[MACE-MPA-0 (machine-learned potential)] YSc7 intermetallic (Fm-3m), neutral O interstitial, 32-atom cell, Y-rich: formation energy = -6.2 eV
[BEEF-vdW] AgBrCl, neutral missing Ag atom in a sheet, 36-atom cell, from the pure elements (remark: doubtful: it includes the strain energy of another functional's geometry): formation energy = 1.5 eV
[optPBE-vdW] FeNi14Si (P4/mmm), neutral Ni vacancy (site 1 of 5), 32-atom cell, from the pure elements (remark: doubtful: it includes the strain energy of another functional's geometry): formation energy = 1.1 eV
[GGA-PBEsol] Cs2PSe5 (P-1), neutral missing Se atom (site 5 of 5), 32-atom cell, from the pure elements: formation energy = 0.3 eV
[PET-OMat-S (machine-learned potential)] Ti3VSi2Ge2 (Pmmm), neutral missing Si atom, 32-atom cell, from the pure elements: formation energy = 1.6 eV
[PBEsol+D3] aluminum bromide (AlBr4) (P-1), neutral Li interstitial, 30-atom cell, from the pure elements (remark: doubtful: it includes the strain energy of another functional's geometry): formation energy = -1.8 eV
[GGA-PBEsol] MnSbTe, neutral missing Mn atom in a sheet, 36-atom cell, from the pure elements: formation energy = 0.2 eV
[HSE] Ba2MgZn3Al4 intermetallic (P-4m2), neutral Zn-on-Al antisite (site 1 of 3), 30-atom cell, from the pure elements (remark: doubtful: it includes the strain energy of another functional's geometry): formation energy = 0.2 eV
[GGA-PBEsol] FrLiWO4 (I-4), neutral Li-on-W antisite, 28-atom cell, from the pure elements: formation energy = 13.5 eV
[SevenNet-0+D3(BJ) (machine-learned potential)] lithium copper indium sulfide (LiCuIn2S4) (I-4), neutral In-on-Cu antisite, 40-atom cell, from the pure elements: formation energy = 0.4 eV
[MACE-MPA-0 (machine-learned potential)] CsCrTe2 (R3m), neutral Cs vacancy, 28-atom cell, from the pure elements: formation energy = 0.9 eV
[PBEsol+D3(BJ)] Cd5ZnS5Se (Cm), neutral missing Cd atom (site 2 of 5), 36-atom cell, from the pure elements (remark: doubtful: it includes the strain energy of another functional's geometry): formation energy = 4.2 eV
[GGA-PBEsol] ordered Hg0.125Zn0.875Se (Pm), neutral missing Zn atom (site 7 of 7), 32-atom cell, from the pure elements: formation energy = 3.1 eV
[GGA-PBEsol] iridium tungsten oxide (IrWO5) (Amm2), neutral missing Ir atom, 28-atom cell, from the pure elements: formation energy = 1.6 eV
[GGA-PBEsol] NaLaTi2O6 (Pmn21), neutral Li interstitial, 40-atom cell, from the pure elements: formation energy = -0.1 eV
[PET-OMAD-S (machine-learned potential)] SrMg8Zn4 (C2/m), neutral Mg vacancy (12-fold site), 26-atom cell, from the pure elements: formation energy = 0.9 eV
[r²SCAN] BaPdP (P213), neutral C interstitial, 24-atom cell, from the pure elements: formation energy = 2.6 eV
[r²SCAN] cesium silver arsenide (Cs2AgAs) (Cmcm), neutral missing Ag atom, 32-atom cell, from the pure elements: formation energy = 1.3 eV
[rVV10] BiSb5Se2Te7 (P3m1), neutral Sb vacancy (site 5 of 5), 45-atom cell, from the pure elements: formation energy = 1.7 eV
[PET-OMat-S (machine-learned potential)] CoPt4 (I4/mmm), neutral Pt vacancy (next to 12 Pt), 25-atom cell, Co-rich: formation energy = 0.8 eV
[r²SCAN] uranium cobalt arsenide (UCoAs2) (P4/nmm), neutral N interstitial, 32-atom cell, from the pure elements (remark: doubtful: it includes the strain energy of another functional's geometry): formation energy = -0.8 eV
[r²SCAN] Sc4Ga5Al (P4/m), neutral Ga vacancy (4-fold site), 30-atom cell, from the pure elements: formation energy = 2.0 eV
[r²SCAN+D3(BJ)-ATM] Zn8SeTe7 (P3m1), neutral Te vacancy (site 4 of 7), 48-atom cell, from the pure elements (remark: doubtful: it includes the strain energy of another functional's geometry): formation energy = 3.7 eV
[HSE06+D3(BJ)] Mo2V2S7Se (P3m1), neutral missing S atom (site 6 of 7), 36-atom cell, from the pure elements (remark: doubtful: it includes the strain energy of another functional's geometry): formation energy = 3.9 eV
[SevenNet-l3i5 (machine-learned potential)] yttrium scandium nitride (Y3Sc5N8) (Cm), neutral N self-interstitial, 32-atom cell, from the pure elements: formation energy = 2.1 eV
[HSE] Nb2Pd9Bi (P4/mmm), neutral Pd vacancy (site 4 of 4), 24-atom cell, from the pure elements (remark: doubtful: it includes the strain energy of another functional's geometry): formation energy = 1.7 eV
[r²SCAN] MoIn2SbO8 (Cmmm), neutral missing O atom (next to 1 In, 1 Mo and 1 Sb), 24-atom cell, from the pure elements (remark: not the ground state; doubtful): formation energy = 3.8 eV
[HSE] Cu4In3Sn (Pmm2), neutral In-on-Sn antisite, 32-atom cell, from the pure elements (remark: doubtful: it includes the strain energy of another functional's geometry): formation energy = -0.1 eV
[r²SCAN] Ca2ScPd4Ge3 (P-4m2), neutral Ge-on-Pd antisite (site 1 of 3), 30-atom cell, from the pure elements: formation energy = 1.1 eV
[SevenNet-l3i5 (machine-learned potential)] Mg3Y3PdGa2 intermetallic (P31m), neutral Pd-on-Ga antisite, 27-atom cell, from the pure elements: formation energy = -0.3 eV
[SevenNet-l3i5 (machine-learned potential)] CaH2F4 (Fddd), neutral F vacancy, 28-atom cell, from the pure elements: formation energy = 6.2 eV
[HSE] Ni3Cu2Al intermetallic (P-3), neutral missing Al atom, 36-atom cell, from the pure elements (remark: doubtful: it includes the strain energy of another functional's geometry): formation energy = 1.3 eV